First-principles data

Task: estimate the SCAN+rVV10 result for orthorhombic GaPt2Sc3 (Immm, no. 71) (ε_biax = +1% in the (010) plane).
Answer: mean density of states in a window of roughly ±0.2 eV centred on EF 0.514 states/eV per atom

Q: What does HSE give for Hf2WPt (P4/mmm)?
A: The mean density of states in a window of roughly ±0.2 eV centred on EF is 0.498 states/eV per atom, the ⟨vF⟩ is 5.976 10⁵ m/s, the VRH shear modulus G is 71.88 GPa, the aggregate Young's modulus Y (VRH) is 191.4 GPa, the elastic stiffness coefficient c11 is 276.3 GPa and the elastic stiffness coefficient c12 is 174.7 GPa.

Task: estimate the optB88-vdW result for trigonal Cu2GeSb2Sr (P-3m1, no. 164) (ε_biax = +2% in the (0001) plane).
Answer: mean density of states in a window of roughly ±0.2 eV centred on EF 0.138 states/eV per atom

Task: estimate the HSE result for tetragonal CdMgSTe (I-4m2, no. 119) (pressurized to 6 GPa) (remark: doubtful: the average over energy may be far from the value at the Fermi level itself, and can even change the other way).
Answer: mean density of states in a window of roughly ±0.2 eV centred on EF 0.024 states/eV per atom

Task: estimate the r2SCAN+SOC result for IrCu4Ag (P3m1) (+2% uniaxial strain along [11-20]) (remark: doubtful: the average over energy may be far from the value at the Fermi level itself, and can even change the other way).
Answer: mean density of states in a window of roughly ±0.2 eV centred on EF 0.466 states/eV per atom

Task: estimate the PBEsol+SOC result for tetragonal AuEuGeZn2 (I4mm, no. 107) (remark: doubtful).
Answer: mean density of states in a window of roughly ±0.2 eV centred on EF 1.098 states/eV per atom

Task: estimate the WC result for cubic PPdRu (F-43m, no. 216).
Answer: mean density of states in a window of roughly ±0.2 eV centred on EF 0.413 states/eV per atom and ⟨vF⟩ 6.893 10⁵ m/s

Task: estimate the MS2 result for β-diniobium carbide (pressurized to 9 GPa).
Answer: mean density of states in a window of roughly ±0.2 eV centred on EF 0.402 states/eV per atom

Q: What does HSE give for tetragonal CuMn4V5 (P4/mmm, no. 123)?
A: The mean density of states in a window of roughly ±0.2 eV centred on EF is 0.294 states/eV per atom.

Q: What does r²SCAN give for orthorhombic Al4BaGe4Sr (Cmmm, no. 65) (applied [100]–[001] shear of +1.5%) (remark: doubtful: it relaxed to a cell whose proportions differ from the given one's by over 8%)?
A: The mean density of states in a window of roughly ±0.2 eV centred on EF is 0.152 states/eV per atom, the strain-induced change in total energy is 0.497 meV per atom and the shear component of the stress tensor is 0.540 GPa.

Q: What does AM05 give for hexagonal yttrium disilicide?
A: The mean density of states in a window of roughly ±0.2 eV centred on EF is 0.579 states/eV per atom and the ⟨vF⟩ is 7.013 10⁵ m/s.

Q: What does HSE give for trigonal C2CdGe3 (P3m1, no. 156)?
A: The mean density of states in a window of roughly ±0.2 eV centred on EF is 0.210 states/eV per atom.

Task: estimate the GGA-PBEsol result for trigonal AuPdSb2 (P-3m1, no. 164) (pressurized to 4 GPa).
Answer: mean density of states in a window of roughly ±0.2 eV centred on EF 0.406 states/eV per atom and ⟨vF⟩ 7.741 10⁵ m/s

Task: estimate the HSE result for CrB-type manganese monoboride (ε_biax = -0.8% in the (010) plane).
Answer: mean density of states in a window of roughly ±0.2 eV centred on EF 0.271 states/eV per atom, spin polarisation of the electronic states near the Fermi level 1.07 % and max. atomic spin moment ms 2.590 Bohr magnetons

Q: What does v2-sregTM give for 1T-zirconium ditelluride (P-3m1, no. 164) (uniaxially strained by +2% along [11-20])?
A: The mean density of states in a window of roughly ±0.2 eV centred on EF is 0.256 states/eV per atom and the ⟨vF⟩ is 3.807 10⁵ m/s.

Q: What does HSE give for hexagonal Cu2Mg3PtY3 (P-62m, no. 189) (pressurized to 8 GPa)?
A: The mean density of states in a window of roughly ±0.2 eV centred on EF is 0.722 states/eV per atom.

Task: estimate the BEEF-vdW result for Cu3Au-type Ir3V (pressurized to 2 GPa).
Answer: mean density of states in a window of roughly ±0.2 eV centred on EF 0.573 states/eV per atom, ⟨vF⟩ 4.608 10⁵ m/s, VRH shear modulus G 218.4 GPa, aggregate Young's modulus Y (VRH) 533.2 GPa, elastic stiffness coefficient c11 538.0 GPa and elastic stiffness coefficient c12 208.7 GPa

Task: estimate the TM result for Mn3Pt (Pm-3n).
Answer: mean density of states in a window of roughly ±0.2 eV centred on EF 1.688 states/eV per atom, spin polarisation of the electronic states near the Fermi level 70.46 % and max. atomic spin moment ms 2.301 Bohr magnetons
As measured, Mn3Pt (cubic, Pm-3m) has an ordered moment of 3 μB (for Mn, 77 K).

Q: What does BEEF-vdW give for tetragonal CuOPTh (P4/nmm, no. 129)?
A: The mean density of states in a window of roughly ±0.2 eV centred on EF is 0.047 states/eV per atom.

Task: estimate the r2SCAN+SOC result for cubic MnTiV2 (Fm-3m, no. 225) (remark: doubtful: a missing or small moment may come from starting with too little spin, or none).
Answer: mean density of states in a window of roughly ±0.2 eV centred on EF 1.395 states/eV per atom

Q: What does r²SCAN give for orthorhombic Co2Fe3MnPt4 (Pmm2, no. 25)?
A: The mean density of states in a window of roughly ±0.2 eV centred on EF is 0.638 states/eV per atom, the spin polarisation of the electronic states near the Fermi level is -52.93 % and the max. atomic spin moment ms is 3.647 Bohr magnetons.

Q: What does DFT-LDA give for cubic PSr (Fm-3m, no. 225)?
A: The mean density of states in a window of roughly ±0.2 eV centred on EF is 1.551 states/eV per atom and the ⟨vF⟩ is 3.236 10⁵ m/s.

Q: What does r²SCAN give for cubic MoPt3 (Pm-3m, no. 221)?
A: The mean density of states in a window of roughly ±0.2 eV centred on EF is 0.707 states/eV per atom, the ⟨vF⟩ is 3.763 10⁵ m/s, the spin polarisation of the electronic states near the Fermi level is 67.07 %, the VRH shear modulus G is 110.0 GPa, the aggregate Young's modulus Y (VRH) is 290.2 GPa and the elastic stiffness coefficient c11 is 370.8 GPa.

Task: estimate the SCAN+rVV10 result for tetragonal Al4Co2RhRu (I4/mmm, no. 139) (ε_biax = -1.5% in the (001) plane).
Answer: mean density of states in a window of roughly ±0.2 eV centred on EF 0.238 states/eV per atom